Simulation summary

Q: What does r2SCAN+rVV10 give for monoclinic RaSn2O2(OH)2 (P21/m, no. 11)?
A: The mean atomic volume is 16.9 Å3/atom.

Q: What does r2SCAN+rVV10 give for orthorhombic RbTlAu2I4 (I222, no. 23)?
A: The mean atomic volume is 38.0 Å3/atom.